{"formula": "Fe₆Si", "sg": "R3̄m", "xc": "LDA", "theoretical band gap [eV]": 0.00}
{"formula": "MgCrF₅", "sg": "C2/c", "xc": "HSEsol", "theoretical band gap [eV]": 4.57}
{"formula": "InAl₇N₂P₆", "sg": "Pmm2", "case": "+2.4% strain along the [010] axis, no transverse cell relaxation", "xc": "r2SCAN", "theoretical band gap [eV]": 0.00}
{"formula": "InGa₂Al₃N₆", "sg": "P3m1", "xc": "SOGGA11-X", "theoretical band gap [eV]": 4.56}